First-principles data

* cubic Y2O3 (Ia-3), Ti on Y's site, charge +2, spin 1/2, on the Y site with 6 O at a mean 2.28 Å, about C1 symmetry, nucleus: Ti with 5 O at 1.85 to 2.13 Å, part of the defect, 2.93 Å from the atom with the most spin: HSE06 (remark: not checked against measurements) quadrupole coupling eQVzz/h of ⁴⁷Ti 18.5 MHz, field-gradient asymmetry η 0.78
* monoclinic ZrO2 (No. 14), nearest-neighbor Ti_Zr–Si_Zr pair, charge +1, spin 1/2, about C1 symmetry, nucleus: Ti with 6 O at 1.81 to 2.29 Å, part of the defect, 4.85 Å from the atom with the most spin: HSE06 (remark: not checked against measurements; a lower, rearranged state exists) quadrupole coupling eQVzz/h of ⁴⁷Ti 33.9 MHz, field-gradient asymmetry η 0.39
* diamond-cubic Ge, Ti_i center, at the measured lattice, charge +2, spin 1, about C3v symmetry, nucleus: Ti with 10 Ge at 2.57 to 2.93 Å, part of the defect and with the most spin: PBEsol on HSE06 geometries (remark: not checked against measurements) quadrupole coupling eQVzz/h of ⁴⁷Ti 9.86 MHz
* rutile (TiO2), nearest-neighbor H_i–Ga_Ti pair, charge -1, spin 1/2, about C1 symmetry, nucleus: Ti with 6 O at 1.86 to 2.05 Å, 2.88 Å from the atom with the most spin: HSE06 (remark: not checked against measurements) quadrupole coupling eQVzz/h of ⁴⁷Ti 19.9 MHz, field-gradient asymmetry η 0.18